gas-phase dissociative ionization e⁻ + Hdmamp → CH2NMe2 + (CH3)2COH⁺ + 2 e⁻, parent molecule: 1-dimethylamino-2-methyl-2-propanol by PBE0-D3(BJ)//ωB97X-D3(BJ) -> Eth (thermochemical, 0 K) 9.17 eV
(101̄4) MgCl₂, reaction Mg(OCH3)* + Cl* + CH3OH(g) → Mg(OCH3)2* + HCl(g) at a top Mg atom (originally bonded to 5 Cl), 1.56 nm² cell by HSE06-D3(BJ)//r²SCAN+rVV10 (remark: not checked against measurements) -> reaction energy for uptake of the ligand 0.39 eV